barium nickel silicide BaNi2Si (space group P63/mmc, #194) by PBEsol (remark: without LO-TO splitting) => highest-frequency Γ mode without LO–TO splitting 365 cm-1